Computed values

formula & case & theory & remark & ⁶⁷Zn NMR quadrupolar coupling parameter C_Q [MHz] & EFG asymmetry parameter η \\
\hline
amorphous oxide of Ga and Zn in the atomic ratio 1:2 & Zn atom (bonded to 4 O; 2.61 Å from the defect) at an O vacancy (charge +2; the missing O was bonded to 1 Ga and 2 Zn; nearest metals Ga at 1.9 Å, Zn at 2.6 Å, Zn at 3.0 Å, Ga at 3.0 Å and Zn at 3.6 Å) & r2SCAN & such values missed their lab check; a learned potential made the glass & -35.0 & 0.60 \\